FeSe (ferrous selenide) (P6₃/mmc, No. 194), (112̄0) slab, thickness t = 3.7 Å by GGA-PBEsol → mean nearest-neighbour distance 2.343 Å, film thickness measured between the outermost atomic centers 2.369 Å, smallest interatomic separation 2.343 Å
Ca₂AgSi, (010) film, film thickness ~8 Å, plane indexed on the ordered lattice, Au replacing the outermost Ag atoms by GGA-PBE → mean nearest-neighbour distance 2.794 Å, z_max − z_min of the atomic positions 5.970 Å, distance from a substituted site to the nearest host atom in the film 2.434 Å
TaVO₅(010) slab (P2₁/m, No. 11), thickness t = 5.6 Å by GGA-PBE → mean nearest-neighbour distance 1.775 Å, film thickness measured between the outermost atomic centers 5.537 Å, smallest interatomic separation 1.587 Å
InGa5Se6 (Cm), sheet, 2 layers by r2SCAN+D3(BJ) → mean nearest-neighbour distance 2.463 Å, z_max − z_min of the atomic positions 12.98 Å, average interlayer distance d 8.131 Å
CsCl (caesium chloride), (110) film, roughly 14 Å in thickness, outermost Cl sites occupied by Br by GGA-PBEsol → mean nearest-neighbour distance 3.523 Å, z_max − z_min of the atomic positions 11.77 Å, distance from a substituted site to the nearest host atom in the film 3.525 Å
MgSiO₃ (magnesium metasilicate) (C2/m, No. 12), (100) slab, thickness t = 20.7 Å by GGA-PBEsol → mean nearest-neighbour distance 1.776 Å, film thickness measured between the outermost atomic centers 19.58 Å, smallest interatomic separation 1.624 Å
HfZrN(100) slab (Pmn2₁, No. 31), thickness t = 4.9 Å by GGA-PBE → mean nearest-neighbour distance 2.120 Å, film thickness measured between the outermost atomic centers 3.182 Å, smallest interatomic separation 2.060 Å
AuCu₃Sn₄(101̄0) slab (P3̄m1, No. 164), thickness t = 10.8 Å by GGA-PBEsol → mean nearest-neighbour distance 2.577 Å, film thickness measured between the outermost atomic centers 9.328 Å, smallest interatomic separation 2.461 Å
HgZnO₂(112̄0) slab (P3m1, No. 156), thickness t = 8.3 Å by GGA-PBEsol → mean nearest-neighbour distance 1.945 Å, film thickness measured between the outermost atomic centers 7.005 Å, smallest interatomic separation 1.831 Å
RuAl2Co (Fm-3m), (110) surface, 4.1 Å film by GGA-PBEsol → mean nearest-neighbour distance 2.500 Å, film thickness measured between the outermost atomic centers 2.228 Å, smallest interatomic separation 2.490 Å
cinnabar CdTe (P3121), (10-10) surface, 5.2 Å film by GGA-PBEsol → mean nearest-neighbour distance 2.789 Å, film thickness measured between the outermost atomic centers 3.581 Å, smallest interatomic separation 2.781 Å
Mo₄GaS₈(001) slab (F4̄3m, No. 216), thickness t = 14.5 Å by GGA-PBEsol → mean nearest-neighbour distance 2.309 Å, film thickness measured between the outermost atomic centers 12.33 Å, smallest interatomic separation 2.266 Å
rock-salt SnSb (Fm-3m), (110) surface, 4.3 Å film by GGA-PBEsol → mean nearest-neighbour distance 2.897 Å, film thickness measured between the outermost atomic centers 2.918 Å, smallest interatomic separation 2.897 Å
ScAlN₂(010) slab (C2/m, No. 12), thickness t = 7.6 Å by GGA-PBEsol → mean nearest-neighbour distance 2.019 Å, film thickness measured between the outermost atomic centers 6.067 Å, smallest interatomic separation 1.920 Å
Mg2Ge, (111) film, about 11 Å thick, with Sn for the outermost Mg by GGA-PBEsol → mean nearest-neighbour distance 2.787 Å, z_max − z_min of the atomic positions 9.931 Å, distance from a substituted site to the nearest host atom in the film 2.909 Å
Pb4S3Se (R-3m), (11-20) surface, 10.5 Å film by GGA-PBEsol → mean nearest-neighbour distance 2.839 Å, film thickness measured between the outermost atomic centers 8.507 Å, smallest interatomic separation 2.772 Å
cubic gallium(III) nitride(110) slab, thickness t = 8.0 Å by GGA-PBE → mean nearest-neighbour distance 1.922 Å, film thickness measured between the outermost atomic centers 6.502 Å, smallest interatomic separation 1.861 Å
MoSeTe (P6₃mc, No. 186), sheet, 4 monolayers by PBE+D3(BJ) → mean nearest-neighbour distance 2.594 Å, z_max − z_min of the atomic positions 23.26 Å, average interlayer distance d 6.588 Å
MgLuYAl(110) slab (F4̄3m, No. 216), thickness t = 5.1 Å by GGA-PBEsol → mean nearest-neighbour distance 3.022 Å, film thickness measured between the outermost atomic centers 3.425 Å, smallest interatomic separation 2.930 Å
γ''-iron mononitride(110) slab, thickness t = 9.0 Å by GGA-PBE → mean nearest-neighbour distance 1.796 Å, film thickness measured between the outermost atomic centers 7.601 Å, smallest interatomic separation 1.752 Å
2H-tungsten telluride, sheet, 3 monolayers by rev-vdW-DF2 → mean nearest-neighbour distance 2.742 Å, z_max − z_min of the atomic positions 17.78 Å, average interlayer distance d 7.069 Å
Zr₂Si (dizirconium silicide) (I4/mcm, No. 140), (101) slab, thickness t = 10.3 Å by GGA-PBEsol → mean nearest-neighbour distance 2.713 Å, film thickness measured between the outermost atomic centers 8.688 Å, smallest interatomic separation 2.597 Å
NiAl4 (I4/m), (001) surface, 5.8 Å film by GGA-PBE → mean nearest-neighbour distance 2.587 Å, film thickness measured between the outermost atomic centers 4.237 Å, smallest interatomic separation 2.497 Å
rock-salt scandium mononitride(110) slab (Fm3̄m, No. 225), thickness t = 9.6 Å by GGA-PBE → mean nearest-neighbour distance 2.120 Å, film thickness measured between the outermost atomic centers 7.746 Å, smallest interatomic separation 2.095 Å
B2 IrAl(110) slab, thickness t = 16.9 Å by GGA-PBEsol → mean nearest-neighbour distance 2.542 Å, film thickness measured between the outermost atomic centers 15.07 Å, smallest interatomic separation 2.479 Å
GeSb₂Te₄ (GST-124) (R3m, No. 160), sheet, 2 monolayers by r2SCAN+rVV10 → mean nearest-neighbour distance 2.962 Å, z_max − z_min of the atomic positions 25.15 Å, average interlayer distance d 14.12 Å
PtNi₂Cu₂Al₅(112̄0) slab (P3m1, No. 156), thickness t = 7.9 Å by LDA → mean nearest-neighbour distance 2.394 Å, film thickness measured between the outermost atomic centers 6.402 Å, smallest interatomic separation 2.312 Å
In (indium metal), (0001) film, roughly 14 Å in thickness, outermost In sites occupied by Sn by GGA-PBE → mean nearest-neighbour distance 3.327 Å, z_max − z_min of the atomic positions 11.06 Å, distance from a substituted site to the nearest host atom in the film 3.320 Å
RuIr(112̄0) slab (P6̄m2, No. 187), thickness t = 8.2 Å by GGA-PBE → mean nearest-neighbour distance 2.595 Å, film thickness measured between the outermost atomic centers 6.598 Å, smallest interatomic separation 2.587 Å
Mg₂Cd₂HgS₅(112̄0) slab (R3m, No. 160), thickness t = 4.1 Å by GGA-PBEsol → mean nearest-neighbour distance 2.408 Å, film thickness measured between the outermost atomic centers 2.575 Å, smallest interatomic separation 2.365 Å
MoVTe₄ (Pmma, No. 51), sheet, 1-layer by rev-vdW-DF2 → mean nearest-neighbour distance 2.688 Å, z_max − z_min of the atomic positions 3.697 Å, cell length a 3.520 Å, cell parameter along the b axis 6.104 Å
YScInN3 (Imm2), (010) surface, 7.0 Å film by GGA-PBEsol → mean nearest-neighbour distance 2.275 Å, film thickness measured between the outermost atomic centers 4.679 Å, smallest interatomic separation 2.215 Å